Relaxed structures from a DFT study of these cases:
- a Si vacancy with added 4 H near the interface of pseudomorphic Si0.75Ge0.25 on Si(001)
- a Si vacancy near the interface of pseudomorphic Si0.75Ge0.25 on Si(001)

They can include metastable forms and reference structures, such as a clean host or a free molecule. Learned potentials proposed many of the starting structures, and made any amorphous part.

A periodic cell (Ge30H4Si209), relaxed in r2SCAN:
243
Lattice="12.174 0 0 0 12.174 0 0 0 32.9198" pbc="T T T"
Si 7.915 0.594 0.7
Si 11.563 1.849 0.706
Si 3.037 3.027 0.723
Si 6.68 4.282 0.702
Ge 10.344 5.471 0.726
Si 1.829 6.68 0.72
Si 5.47 7.921 0.719
Ge 9.122 9.13 0.725
Ge 0.628 10.304 0.703
Si 4.269 11.56 0.727
Ge 0.014 0.02 2.098
Si 3.659 1.211 2.091
Ge 7.31 2.439 2.093
Si 10.968 3.629 2.115
Si 2.407 4.846 2.071
Si 6.105 6.103 2.067
Si 9.751 7.305 2.129
Si 1.23 8.476 2.118
Si 4.858 9.734 2.098
Si 8.474 10.973 2.098
Ge 4.249 5.491 3.447
Si 7.911 6.706 3.446
Si 1.864 0.605 3.475
Si 5.47 1.793 3.469
Si 9.162 3.026 3.484
Si 0.603 4.27 3.468
Si 11.581 7.89 3.483
Si 3.04 9.131 3.474
Si 6.672 10.349 3.469
Ge 10.308 11.563 3.504
Si 3.612 7.313 4.847
Si 7.296 8.512 4.797
Si 10.974 9.705 4.835
Si 2.466 10.968 4.831
Si 6.089 12.172 4.845
Si 9.721 1.24 4.898
Ge 1.21 2.429 4.873
Ge 4.869 3.622 4.882
Ge 8.533 4.874 4.859
Si 0.005 6.073 4.862
Si 7.888 0.635 6.226
Si 1.822 6.678 6.229
Ge 5.48 7.879 6.207
Ge 9.136 9.076 6.207
Ge 0.62 10.362 6.227
Si 4.261 11.609 6.205
Si 11.535 1.821 6.272
Si 3.03 3.044 6.286
Si 6.707 4.248 6.265
Si 10.383 5.461 6.255
Si 12.172 0.023 7.642
Si 3.656 1.22 7.62
Si 7.304 2.435 7.621
Si 10.96 3.646 7.638
Si 2.429 4.873 7.625
Si 6.082 6.05 7.625
Si 9.724 7.245 7.62
Si 1.209 8.494 7.586
Ge 4.881 9.779 7.6
Ge 8.539 10.971 7.615
Si 1.832 0.626 8.986
Si 5.477 1.849 8.977
Si 9.128 3.025 8.993
Si 0.614 4.262 9.001
Si 4.263 5.443 8.985
Si 7.906 6.644 8.974
Ge 11.556 7.91 9.003
Ge 3.006 9.139 8.999
Si 6.71 10.348 8.997
Si 10.376 11.569 9.022
Si 8.492 4.837 10.349
Ge 6.115 0.018 10.368
Si 9.732 1.207 10.364
Si 1.253 2.448 10.356
Si 4.869 3.643 10.373
Si 0.026 6.071 10.383
Ge 3.659 7.264 10.403
Ge 7.315 8.499 10.372
Si 10.953 9.756 10.409
Si 2.374 10.983 10.368
Ge 11.59 1.793 11.74
Si 3.047 3.056 11.748
Si 6.693 4.247 11.741
Ge 10.322 5.502 11.732
Ge 4.217 11.579 11.75
Si 7.948 0.616 11.775
Si 1.81 6.67 11.788
Si 5.498 7.869 11.785
Si 9.137 9.153 11.774
Si 0.607 10.339 11.765
Si 3.617 1.246 13.132
Si 7.317 2.438 13.111
Si 2.448 4.86 13.143
Si 6.104 6.054 13.139
Si 9.698 7.33 13.134
Si 1.24 8.521 13.119
Si 8.528 10.965 13.146
Ge 10.957 3.652 13.171
Ge 4.872 9.712 13.163
Si 0.01 12.132 13.157
Si 1.834 0.587 14.497
Ge 5.477 1.825 14.519
Si 9.087 3.049 14.515
Si 0.646 4.255 14.518
Si 4.278 5.465 14.504
Si 7.905 6.695 14.517
Ge 11.555 7.94 14.5
Si 3.022 9.104 14.541
Si 6.717 10.36 14.528
Si 10.354 11.549 14.513
Ge 9.72 1.213 15.906
Ge 1.228 2.416 15.914
Si 4.869 3.674 15.914
Si 8.498 4.858 15.876
Ge 0.015 6.071 15.921
Si 3.679 7.279 15.874
Si 7.295 8.529 15.874
Si 10.95 9.763 15.914
Si 2.446 10.962 15.871
Si 6.088 12.15 15.915
Si 9.103 9.144 17.24
Si 0.626 10.387 17.234
Si 7.882 0.592 17.3
Si 11.557 1.823 17.312
Si 3.074 3.047 17.297
Si 6.691 4.267 17.273
Si 10.307 5.426 17.251
Si 1.894 6.678 17.264
Si 5.484 7.913 17.258
Si 4.258 11.553 17.266
Si 9.581 7.247 18.524
Si 1.383 8.58 18.521
Si 3.665 1.206 18.641
Si 7.293 2.438 18.642
Si 6.055 6.081 18.64
Si 4.9 9.742 18.637
Si 10.938 3.647 18.661
Si 2.434 4.859 18.66
Si 8.525 10.95 18.652
Si 0.009 12.169 18.654
H 10.729 7.608 19.365
H 0.238 8.191 19.354
Si 1.843 0.589 20.008
Si 5.479 1.821 20.013
Si 9.109 3.055 20.015
Si 0.614 4.211 20.012
Si 4.25 5.465 20.017
Si 7.861 6.69 20.01
Si 3.095 9.137 20.011
Si 6.708 10.351 20.012
Si 10.337 11.608 20.011
H 11.277 8.754 20.642
H 11.854 7.07 20.651
Si 9.725 1.243 21.377
Si 1.227 2.4 21.374
Si 4.87 3.644 21.378
Si 8.512 4.877 21.374
Si 3.654 7.294 21.375
Si 7.299 8.526 21.377
Si 2.444 10.946 21.375
Si 6.09 12.172 21.376
Si 0.053 5.928 21.496
Si 10.903 9.891 21.493
Si 7.91 0.605 22.743
Si 11.564 1.822 22.74
Si 3.044 3.037 22.74
Si 6.694 4.257 22.741
Si 5.477 7.909 22.739
Si 4.263 11.563 22.739
Si 10.328 5.445 22.773
Si 1.859 6.676 22.777
Si 9.097 9.143 22.777
Si 0.627 10.373 22.772
Si 0.009 0.015 24.126
Si 3.653 1.214 24.103
Si 7.303 2.43 24.104
Si 10.946 3.628 24.126
Si 2.458 4.854 24.127
Si 6.088 6.083 24.102
Si 9.741 7.301 24.106
Si 1.214 8.517 24.106
Si 4.867 9.736 24.101
Si 8.498 10.963 24.13
Si 1.832 0.621 25.479
Si 5.478 1.821 25.465
Si 9.123 3.023 25.48
Si 0.61 4.257 25.468
Si 4.277 5.468 25.479
Si 7.915 6.689 25.464
Si 11.564 7.909 25.468
Si 3.041 9.129 25.462
Si 6.678 10.348 25.48
Si 10.346 11.563 25.471
Si 9.735 1.206 26.842
Si 1.221 2.441 26.838
Si 4.878 3.643 26.834
Si 8.52 4.86 26.827
Si -0.001 6.083 26.828
Si 3.653 7.302 26.822
Si 7.304 8.515 26.825
Si 10.955 9.735 26.828
Si 2.434 10.956 26.825
Si 6.075 12.173 26.835
Si 7.905 0.599 28.194
Si 11.567 1.825 28.193
Si 3.049 3.046 28.194
Si 6.698 4.251 28.194
Si 10.346 5.469 28.185
Si 1.828 6.695 28.183
Si 5.478 7.905 28.181
Si 9.128 9.126 28.186
Si 0.61 10.345 28.183
Si 4.252 11.564 28.194
Si 2.438 4.873 29.547
Si 6.079 6.079 29.545
Si 9.733 7.295 29.54
Si 1.221 8.521 29.543
Si 4.872 9.731 29.54
Si 0.005 12.17 29.546
Si 3.649 1.218 29.555
Si 7.301 2.425 29.555
Si 10.956 3.649 29.555
Si 8.519 10.95 29.551
Si 1.826 0.605 30.912
Si 5.474 1.822 30.919
Si 9.126 3.034 30.91
Si 0.616 4.261 30.906
Si 4.257 5.477 30.915
Si 7.903 6.691 30.898
Si 11.563 7.903 30.891
Si 3.053 9.121 30.903
Si 6.69 10.342 30.906
Si 10.351 11.567 30.901
Si 10.953 9.73 32.234
Si 9.743 1.212 32.274
Si 1.218 2.434 32.269
Si 4.857 3.649 32.278
Si 8.495 4.862 32.252
Si 0.018 6.093 32.259
Si 3.65 7.301 32.281
Si 7.276 8.509 32.257
Si 2.472 10.955 32.255
Si 6.086 12.165 32.273

A periodic cell (Ge30H4Si209, charge +1, net moment 1 μB), relaxed in r2SCAN:
243
Lattice="12.174 0 0 0 12.174 0 0 0 32.9198" pbc="T T T"
Si 7.918 0.595 0.693
Si 11.567 1.85 0.698
Si 3.041 3.029 0.716
Si 6.684 4.283 0.695
Ge 10.347 5.471 0.718
Si 1.832 6.681 0.713
Si 5.472 7.922 0.712
Ge 9.125 9.13 0.718
Ge 0.632 10.305 0.695
Si 4.272 11.561 0.72
Ge 0.014 0.023 2.091
Si 3.66 1.213 2.084
Ge 7.311 2.441 2.087
Si 10.969 3.632 2.109
Si 2.408 4.849 2.065
Si 6.106 6.106 2.061
Si 9.752 7.307 2.122
Si 1.231 8.478 2.11
Si 4.858 9.736 2.091
Si 8.474 10.976 2.09
Ge 4.253 5.491 3.44
Si 7.915 6.705 3.439
Si 1.867 0.604 3.468
Si 5.473 1.793 3.462
Si 9.166 3.025 3.477
Si 0.607 4.27 3.461
Si 11.584 7.889 3.476
Si 3.043 9.13 3.466
Si 6.674 10.349 3.462
Ge 10.31 11.563 3.496
Si 6.089 0 4.84
Si 3.612 7.316 4.841
Si 7.297 8.515 4.792
Si 10.974 9.707 4.828
Si 2.466 10.969 4.824
Si 9.721 1.241 4.891
Ge 1.21 2.431 4.867
Ge 4.87 3.623 4.876
Ge 8.533 4.876 4.853
Si 0.006 6.075 4.856
Si 7.891 0.634 6.219
Si 10.386 5.459 6.248
Si 1.827 6.677 6.223
Ge 5.484 7.877 6.2
Ge 9.14 9.074 6.2
Ge 0.623 10.36 6.22
Si 4.264 11.607 6.198
Si 11.538 1.819 6.264
Si 3.034 3.042 6.279
Si 6.711 4.247 6.258
Si -0.001 0.022 7.636
Si 3.657 1.219 7.614
Si 7.306 2.435 7.616
Si 10.961 3.646 7.633
Si 2.43 4.872 7.619
Si 6.083 6.05 7.62
Si 9.724 7.245 7.615
Si 1.209 8.495 7.581
Ge 4.881 9.779 7.594
Ge 8.54 10.972 7.61
Si 1.835 0.622 8.98
Si 5.48 1.845 8.971
Si 9.132 3.022 8.988
Si 0.617 4.258 8.995
Si 4.266 5.438 8.978
Si 7.91 6.64 8.969
Ge 11.56 7.906 8.998
Ge 3.011 9.135 8.995
Si 6.714 10.342 8.99
Si 10.38 11.566 9.017
Si 8.493 4.836 10.345
Ge 6.115 0.016 10.362
Si 9.733 1.206 10.36
Si 1.253 2.445 10.351
Si 4.87 3.641 10.369
Si 0.028 6.069 10.379
Ge 3.66 7.262 10.399
Ge 7.317 8.497 10.368
Si 10.953 9.754 10.404
Si 2.375 10.981 10.364
Ge 11.594 1.787 11.735
Si 3.051 3.05 11.742
Si 6.696 4.242 11.735
Ge 10.326 5.496 11.727
Ge 4.221 11.572 11.745
Si 7.952 0.61 11.769
Si 1.814 6.664 11.783
Si 5.503 7.864 11.78
Si 9.141 9.148 11.77
Si 0.611 10.334 11.76
Si 3.618 1.242 13.127
Si 7.317 2.434 13.105
Si 2.45 4.856 13.139
Si 6.106 6.05 13.136
Si 9.7 7.326 13.131
Si 1.242 8.518 13.115
Si 8.53 10.962 13.142
Ge 10.958 3.649 13.167
Ge 4.873 9.708 13.159
Si 0.011 12.129 13.153
Si 1.838 0.58 14.492
Ge 5.481 1.819 14.514
Si 9.09 3.042 14.51
Si 0.651 4.248 14.513
Si 4.282 5.459 14.499
Si 7.909 6.689 14.513
Ge 11.559 7.934 14.496
Si 3.026 9.098 14.537
Si 6.721 10.354 14.524
Si 10.358 11.543 14.508
Ge 9.722 1.208 15.902
Ge 1.23 2.411 15.909
Si 4.87 3.669 15.909
Si 8.499 4.852 15.87
Ge 0.016 6.066 15.916
Si 3.681 7.274 15.87
Si 7.298 8.524 15.87
Si 10.952 9.758 15.91
Si 2.449 10.958 15.866
Si 6.089 12.145 15.911
Si 10.309 5.419 17.244
Si 9.107 9.138 17.236
Si 0.631 10.381 17.229
Si 7.886 0.586 17.296
Si 11.561 1.817 17.308
Si 3.078 3.04 17.292
Si 6.695 4.261 17.267
Si 1.898 6.672 17.259
Si 5.488 7.908 17.254
Si 4.263 11.547 17.262
Si 9.584 7.241 18.518
Si 1.384 8.575 18.516
Si 3.667 1.201 18.637
Si 7.295 2.433 18.637
Si 6.057 6.077 18.634
Si 4.902 9.737 18.633
Si 8.528 10.945 18.648
Si 0.011 12.164 18.649
Si 10.94 3.642 18.655
Si 2.436 4.854 18.655
H 0.237 8.187 19.347
H 10.735 7.599 19.357
Si 1.846 0.584 20.003
Si 5.483 1.817 20.009
Si 9.113 3.05 20.01
Si 0.618 4.206 20.007
Si 4.255 5.46 20.011
Si 7.865 6.684 20.004
Si 3.098 9.132 20.007
Si 6.712 10.346 20.008
Si 10.342 11.603 20.007
H 11.86 7.066 20.642
H 11.283 8.748 20.639
Si 9.728 1.239 21.372
Si 1.229 2.396 21.369
Si 4.872 3.641 21.373
Si 8.514 4.874 21.368
Si 3.656 7.29 21.37
Si 7.302 8.522 21.372
Si 2.446 10.943 21.37
Si 6.092 12.169 21.371
Si 0.055 5.926 21.489
Si 10.907 9.886 21.488
Si 7.914 0.603 22.739
Si 11.568 1.819 22.735
Si 3.048 3.034 22.735
Si 6.698 4.254 22.736
Si 5.48 7.906 22.734
Si 4.267 11.559 22.734
Si 10.332 5.443 22.767
Si 1.863 6.673 22.772
Si 9.101 9.14 22.772
Si 0.63 10.371 22.768
Si 0.011 0.014 24.122
Si 3.655 1.212 24.098
Si 7.305 2.429 24.099
Si 10.948 3.628 24.12
Si 2.46 4.852 24.122
Si 6.09 6.081 24.097
Si 9.743 7.3 24.1
Si 1.216 8.515 24.1
Si 4.869 9.733 24.096
Si 8.5 10.962 24.125
Si 1.835 0.62 25.474
Si 5.481 1.82 25.459
Si 9.127 3.022 25.474
Si 0.613 4.256 25.462
Si 4.28 5.467 25.473
Si 7.918 6.688 25.458
Si 11.567 7.908 25.462
Si 3.044 9.128 25.457
Si 6.681 10.347 25.475
Si 10.349 11.562 25.465
Si 6.077 -0.001 26.829
Si 9.737 1.206 26.836
Si 1.223 2.441 26.833
Si 4.88 3.643 26.828
Si 8.521 4.86 26.821
Si 0.001 6.083 26.822
Si 3.654 7.302 26.816
Si 7.305 8.515 26.819
Si 10.957 9.736 26.821
Si 2.436 10.956 26.819
Si 7.908 0.599 28.188
Si 11.57 1.825 28.186
Si 3.052 3.046 28.187
Si 6.702 4.251 28.188
Si 10.349 5.469 28.179
Si 1.831 6.695 28.177
Si 5.481 7.906 28.175
Si 9.131 9.127 28.18
Si 0.613 10.346 28.177
Si 4.255 11.565 28.188
Si 3.651 1.22 29.548
Si 7.302 2.426 29.548
Si 10.957 3.651 29.548
Si 2.44 4.874 29.54
Si 6.08 6.08 29.538
Si 9.735 7.297 29.534
Si 1.222 8.522 29.537
Si 4.873 9.732 29.533
Si 8.52 10.951 29.544
Si 0.006 12.172 29.539
Si 1.829 0.607 30.905
Si 5.477 1.823 30.912
Si 9.13 3.035 30.904
Si 0.619 4.262 30.899
Si 4.261 5.478 30.908
Si 7.907 6.693 30.892
Si 11.567 7.905 30.885
Si 3.056 9.122 30.896
Si 6.693 10.344 30.899
Si 10.353 11.568 30.893
Si 8.496 4.864 32.246
Si 10.954 9.733 32.228
Si 2.473 10.958 32.248
Si 9.744 1.215 32.267
Si 1.22 2.437 32.263
Si 4.858 3.652 32.272
Si 0.019 6.095 32.252
Si 3.651 7.303 32.274
Si 7.276 8.511 32.25
Si 6.087 12.168 32.267

A periodic cell (Ge30H4Si209, charge +1, net moment 1 μB), relaxed in r2SCAN:
243
Lattice="12.174 0 0 0 12.174 0 0 0 32.9198" pbc="T T T"
Si 7.914 0.606 0.695
Si 11.562 1.86 0.701
Si 3.038 3.038 0.719
Si 6.681 4.293 0.698
Ge 10.344 5.482 0.722
Si 1.83 6.691 0.717
Si 5.471 7.934 0.714
Ge 9.122 9.142 0.72
Ge 0.627 10.317 0.7
Si 4.269 11.571 0.722
Ge 0.011 0.031 2.094
Si 3.659 1.22 2.086
Ge 7.309 2.449 2.089
Si 10.967 3.638 2.112
Si 2.406 4.855 2.068
Si 6.105 6.114 2.061
Si 9.75 7.315 2.124
Si 1.229 8.486 2.113
Si 4.857 9.744 2.093
Si 8.472 10.983 2.093
Ge 4.25 5.497 3.442
Si 7.911 6.711 3.442
Si 1.863 0.61 3.471
Si 5.47 1.799 3.465
Si 9.162 3.031 3.481
Si 0.603 4.276 3.464
Si 11.581 7.896 3.479
Si 3.04 9.136 3.47
Si 6.671 10.353 3.466
Ge 10.306 11.569 3.501
Si 6.088 0.002 4.841
Si 3.611 7.317 4.843
Si 7.294 8.515 4.795
Si 10.972 9.709 4.831
Si 2.465 10.972 4.826
Si 9.72 1.243 4.894
Ge 1.21 2.433 4.87
Ge 4.87 3.626 4.878
Ge 8.532 4.878 4.856
Si 0.004 6.077 4.858
Si 7.888 0.635 6.223
Si 1.823 6.677 6.225
Ge 5.479 7.876 6.206
Ge 9.135 9.076 6.203
Ge 0.62 10.362 6.221
Si 4.261 11.609 6.2
Si 11.536 1.821 6.268
Si 3.031 3.043 6.282
Si 6.708 4.248 6.263
Si 10.382 5.46 6.252
Si -0.001 0.02 7.637
Si 3.656 1.217 7.617
Si 7.305 2.433 7.619
Si 10.96 3.643 7.635
Si 2.429 4.869 7.622
Si 6.079 6.045 7.625
Si 9.722 7.244 7.617
Si 1.208 8.492 7.58
Ge 4.88 9.777 7.595
Ge 8.538 10.97 7.611
Si 1.833 0.619 8.983
Si 5.478 1.842 8.976
Si 9.131 3.018 8.991
Si 0.615 4.254 8.998
Si 4.26 5.431 8.987
Si 7.905 6.64 8.972
Ge 11.556 7.905 8.998
Ge 3.005 9.133 8.993
Si 6.709 10.343 8.993
Si 10.377 11.564 9.016
Si 8.491 4.831 10.343
Ge 6.116 0.011 10.367
Si 9.735 1.198 10.361
Si 1.253 2.437 10.354
Si 4.864 3.627 10.379
Si 0.027 6.065 10.377
Ge 3.657 7.258 10.398
Ge 7.313 8.494 10.37
Si 10.953 9.75 10.403
Si 2.375 10.974 10.365
Ge 11.594 1.778 11.739
Si 6.694 4.237 11.734
Ge 10.323 5.492 11.725
Ge 4.218 11.567 11.749
Si 7.954 0.602 11.771
Si 3.043 3.029 11.758
Si 1.811 6.658 11.783
Si 5.495 7.863 11.781
Si 9.138 9.145 11.769
Si 0.607 10.328 11.76
Si 7.321 2.426 13.099
Si 2.45 4.846 13.136
Si 6.104 6.046 13.129
Si 9.7 7.32 13.127
Si 1.239 8.509 13.113
Si 8.533 10.952 13.148
Si 3.605 1.211 13.153
Ge 10.958 3.641 13.162
Ge 4.873 9.704 13.165
Si 0.01 12.114 13.159
Si 1.819 0.534 14.532
Ge 5.483 1.808 14.505
Si 9.089 3.038 14.505
Si 0.65 4.236 14.508
Si 4.282 5.451 14.493
Si 7.905 6.687 14.505
Ge 11.556 7.927 14.495
Si 3.017 9.092 14.539
Si 6.722 10.347 14.53
Si 10.358 11.533 14.518
Ge 9.718 1.203 15.899
Ge 1.228 2.396 15.908
Si 4.884 3.659 15.893
Si 8.498 4.85 15.858
Ge 0.023 6.055 15.907
Si 3.69 7.273 15.856
Si 7.302 8.512 15.874
Si 10.945 9.738 15.922
Si 2.415 10.893 15.932
Si 6.085 12.138 15.909
Si 10.308 5.417 17.226
Si 1.911 6.654 17.244
Si 5.484 7.908 17.247
Si 9.105 9.125 17.249
Si 7.881 0.583 17.294
Si 11.558 1.802 17.305
Si 3.096 3.016 17.265
Si 6.699 4.261 17.259
Si 0.576 10.291 17.332
Si 4.254 11.539 17.263
Si 9.633 7.232 18.532
Si 3.673 1.197 18.632
Si 7.297 2.433 18.63
Si 10.934 3.643 18.635
Si 2.482 4.835 18.613
Si 6.073 6.082 18.62
Si 1.386 8.457 18.624
Si 4.913 9.74 18.623
Si 8.528 10.942 18.646
Si 0.005 12.155 18.664
H 10.809 7.553 19.369
H 0.581 7.574 19.774
Si 0.63 4.24 19.942
Si 1.838 0.617 19.997
Si 5.482 1.825 20.003
Si 9.116 3.044 20.004
Si 4.267 5.478 20.002
Si 7.875 6.706 19.993
Si 3.12 9.156 20.018
Si 6.711 10.358 20.008
Si 10.337 11.591 20.012
H 11.36 8.702 20.672
Si 0.344 6.275 21.05
Si 8.448 4.864 21.342
Si 6.093 0.008 21.369
Si 9.722 1.235 21.373
Si 1.224 2.444 21.363
Si 4.859 3.651 21.361
Si 3.714 7.322 21.369
Si 7.317 8.538 21.368
Si 2.45 10.976 21.369
Si 10.94 9.867 21.482
H 11.052 6.28 21.703
Si 7.907 0.622 22.739
Si 11.564 1.843 22.712
Si 3.039 3.058 22.727
Si 6.659 4.262 22.746
Si 1.883 6.75 22.74
Si 5.511 7.934 22.748
Si 4.268 11.584 22.733
Si 10.132 5.467 22.849
Si 9.106 9.169 22.762
Si 0.635 10.414 22.768
Si 0.012 0.052 24.12
Si 3.654 1.237 24.095
Si 7.301 2.447 24.098
Si 10.986 3.662 24.089
Si 2.439 4.885 24.086
Si 6.086 6.101 24.104
Si 9.704 7.363 24.148
Si 1.213 8.56 24.098
Si 4.871 9.759 24.098
Si 8.504 10.986 24.122
Si 9.128 3.07 25.449
Si 1.836 0.648 25.472
Si 5.475 1.845 25.461
Si 0.619 4.298 25.459
Si 4.256 5.501 25.458
Si 7.887 6.711 25.493
Si 11.571 7.934 25.466
Si 3.045 9.151 25.459
Si 6.681 10.372 25.475
Si 10.349 11.592 25.461
Si 6.076 0.023 26.829
Si 9.743 1.244 26.821
Si 1.223 2.469 26.826
Si 4.867 3.671 26.817
Si 8.522 4.881 26.829
Si 12.172 6.11 26.828
Si 3.648 7.325 26.819
Si 7.292 8.548 26.836
Si 10.956 9.764 26.822
Si 2.434 10.98 26.819
Si 7.909 0.631 28.177
Si 11.569 1.853 28.182
Si 3.048 3.07 28.186
Si 6.69 4.272 28.183
Si 10.346 5.491 28.185
Si 1.828 6.717 28.183
Si 5.469 7.927 28.185
Si 9.13 9.15 28.182
Si 0.611 10.368 28.179
Si 4.253 11.585 28.188
Si 0.004 0.02 29.537
Si 3.647 1.239 29.546
Si 7.296 2.446 29.546
Si 2.437 4.893 29.544
Si 6.078 6.098 29.54
Si 9.733 7.318 29.537
Si 1.219 8.543 29.541
Si 4.866 9.753 29.539
Si 8.521 10.979 29.54
Si 10.957 3.669 29.552
Si 1.825 0.623 30.905
Si 5.472 1.838 30.912
Si 9.123 3.052 30.903
Si 0.616 4.278 30.904
Si 4.257 5.493 30.912
Si 7.903 6.709 30.894
Si 11.563 7.921 30.889
Si 3.05 9.139 30.903
Si 6.692 10.363 30.896
Si 10.351 11.587 30.894
Si 8.495 4.878 32.248
Si 7.276 8.527 32.25
Si 10.952 9.748 32.23
Si 6.085 0.007 32.267
Si 9.741 1.229 32.268
Si 1.218 2.448 32.266
Si 4.856 3.663 32.274
Si 0.018 6.109 32.256
Si 3.649 7.316 32.277
Si 2.469 10.973 32.252
